{"compound": "aluminum monophosphide (AlP)", "space_group": "R-3", "method": "DFT (r2SCAN)", "E_form [eV per atom]": -0.6, "experiment": "AlP (zinc blende, F-43m): formation enthalpy -167 kJ/mol (298 K)"}
{"compound": "Au3CuSi4Y4", "space_group": "P63/mmc", "system": "(10-11) surface", "method": "DFT (r2SCAN)", "surface energy σ [J m-2]": 1.3}